First-principles data

## K1 Mg1 O8 S2 [#2]
r²SCAN results
electron effective mass m_e* at 12° to [10−1]: 0.84 m₀
electron effective mass m_e* at 8° to [1−10]: 6.5 m₀
electron effective mass m_e* at 5° to [111]: 11 m₀

## CrF4 (chromium(IV) fluoride) [#109]
r2SCAN+U results
conduction-band effective mass parallel to the ab plane: 6.7 m₀

## Cl1 Np1 S2 Tl1 [#11]
r2SCAN+rVV10 results
b-axis electron effective mass: 3.3 m₀
electron effective mass m_e* at 12° to [10−1]: 33 m₀
electron effective mass m_e* at 15° to [101]: 37 m₀

## Hf1 S8 Sm3 Tl3 [#166]
r2SCAN+rVV10 results
conduction-band effective mass parallel to the ab plane: 0.43 m₀
electron m* (∥ c): 3.6 m₀

## F7 La1 Pt1 [#14]
r²SCAN results
electron mass 11° off the c-axis: 8.2 m₀
m_n* at 11° to the bc-plane normal: 26 m₀
b-axis electron effective mass: 33 m₀

## C5H4AgN2O6Re [#14]
r2SCAN+rVV10 results
m_e* (2° from c*): 5.2 m₀
electron effective mass along a direction 2° from [100]: 5.8 m₀
b-axis electron effective mass: 12 m₀

## ReI3 (rhenium(III) iodide) [#11]
r2SCAN+rVV10 results
b-axis electron effective mass: 5.7 m₀
electron effective mass along a direction 9° from [100]: 6.1 m₀
m_e* (9° from c*): 28 m₀

## orthoferrite EuFeO3
r2SCAN+U results
electron m* (∥ c): 8.2 m₀
b-axis electron effective mass: 10 m₀
electron effective mass along [100]: 12 m₀

## Na3 Sc2 Te6 Ti1 [#12]
r2SCAN+rVV10 results
electron effective mass along a direction 14° from [100]: 1.2 m₀
b-axis electron effective mass: 2.1 m₀
m_e* (14° from c*): 3.6 m₀

## Ag2 F6 Ir1 [#136]
r²SCAN results
conduction-band effective mass parallel to the ab plane: 27 m₀

## CaPdO3 [Pnma]
r²SCAN results
electron m* (∥ c): 1.3 m₀
electron effective mass along [100]: 1.6 m₀
b-axis electron effective mass: 9.9 m₀

## C23H32O6 [#1]
r2SCAN+rVV10 results
m_e* along [110]: 2.7 m₀
electron effective mass m_e* at 3° to [1−10]: 23 m₀

## B1 La1 O5 Te1 [#61]
r²SCAN results
electron effective mass along [100]: 1.3 m₀
electron m* (∥ c): 3.0 m₀
b-axis electron effective mass: 4.6 m₀

## Ba6Gd2W3O18 [R-3m]
r²SCAN results
conduction-band effective mass parallel to the ab plane: 1.2 m₀

## C24H16Cd2N14O6 [#2]
r2SCAN+rVV10 results
electron mass 5° off the c-axis: 6.5 m₀
electron effective mass along a direction 7° from [100]: 16 m₀

## Ba1 Er2 Se4 [#62]
r2SCAN+rVV10 results
b-axis electron effective mass: 0.26 m₀
electron m* (∥ c): 0.59 m₀
electron effective mass along [100]: 1.0 m₀

## Ba1 Cd2 K2 Te4 [#12]
r2SCAN+rVV10 results
b-axis electron effective mass: 0.20 m₀
m_e* (3° from c*): 0.25 m₀
electron effective mass along a direction 3° from [100]: 0.33 m₀

## Cs3TlCu2Br8 [P-3m1]
r2SCAN+rVV10 results
conduction-band effective mass parallel to the ab plane: 0.35 m₀
electron m* (∥ c): 14 m₀

## Ag1 Li1 Nd4 O8 [#65]
r²SCAN results
electron effective mass along [100]: 0.83 m₀
electron m* (∥ c): 0.83 m₀

## C16H19N2Sb [#2]
r2SCAN+rVV10 results
b-axis electron effective mass: 2.5 m₀
m_e* (9° from c*): 40 m₀

## Na2 P2 Ra1 [#139]
r2SCAN+rVV10 results
conduction-band effective mass parallel to the ab plane: 0.51 m₀
electron m* (∥ c): 0.49 m₀

## BaSe2 (barium diselenide) [#139]
r2SCAN+rVV10 results
conduction-band effective mass parallel to the ab plane: 1.1 m₀
electron m* (∥ c): 0.73 m₀

## Cl6 Pd1 Pu1 [#12]
r2SCAN+rVV10 results
electron effective mass along a direction 2° from [100]: 8.1 m₀

## C8H4O4Zn [P21/c]
r2SCAN+rVV10 results
b-axis electron effective mass: 2.8 m₀
electron mass 5° off the c-axis: 14 m₀
m_n* at 5° to the bc-plane normal: 26 m₀

## TlTcCl4 [P-1]
r2SCAN+rVV10 results
conduction-band effective mass at 16° to the b direction: 2.2 m₀
electron effective mass m_e* at 13° to [011]: 2.3 m₀
m_n* at 3° to the bc-plane normal: 5.6 m₀

## Ag2 Ca1 F6 Mg1 [#14]
r²SCAN results
electron effective mass along a direction 5° from [100]: 0.51 m₀
b-axis electron effective mass: 0.53 m₀
m_e* (5° from c*): 0.54 m₀

## C6H16Cl2GeN8 [C2/c]
r2SCAN+rVV10 results
b-axis electron effective mass: 2.9 m₀
electron effective mass along [100]: 6.4 m₀
effective electron mass along c*: 26 m₀

## Ac3 N5 O2 Ta2 [#139]
r²SCAN results
conduction-band effective mass parallel to the ab plane: 0.14 m₀

## C10H13ClN4O3 [#2]
r2SCAN+rVV10 results
electron effective mass m_e* at 15° to [110]: 2.3 m₀
m_e* (3° from c*): 11 m₀
electron effective mass m_e* at 21° to [1−10]: 16 m₀

## Au1 Ba1 S3 Sc1 [#11]
r²SCAN results
b-axis electron effective mass: 0.41 m₀
electron effective mass along [100]: 0.42 m₀
effective electron mass along c*: 13 m₀

## Br5 Cs3 Hg1 [#62]
r2SCAN+rVV10 results
b-axis electron effective mass: 0.50 m₀
electron effective mass along [100]: 0.78 m₀
electron m* (∥ c): 0.85 m₀

## S1 Se2 Zn3 [#9]
r²SCAN results
electron mass 14° off the c-axis: 0.15 m₀
m_n* at 14° to the bc-plane normal: 0.16 m₀
b-axis electron effective mass: 0.16 m₀